Task: estimate the r2SCAN with HSE06 band edges result for RhSi on Si(110).
Answer: Schottky barrier Φ_n 0.654 eV and Schottky barrier Φ_p 0.465 eV
As measured, RhSi on Si has a Schottky barrier for electrons of 0.69 eV ((100) face, n-type) and a Schottky barrier for holes of 0.33 eV (p-type).

Task: estimate the r2SCAN+rVV10 result for a vertical LaOI/PdSe2 heterostructure of monolayers.
Answer: areal binding energy 11.4 meV/Å^2, separation between the two sheets 3.51 angstrom and interface dipole -0.113 eV